DFT results

crystal, symmetry, theory, bulk modulus [GPa]
CuAu3Ag6, C2, EAM (force field), 126